G₀W₀@r²SCAN run on Tm4Zr3O12 in P-1, #2 (remark: 4f levels left out) finished: computed G₀W₀ quasiparticle band gap = 6.50 eV
G₀W₀@r²SCAN run on Ba2Sr(PO4)2 in R-3m, #166 finished: computed G₀W₀ quasiparticle band gap = 8.54 eV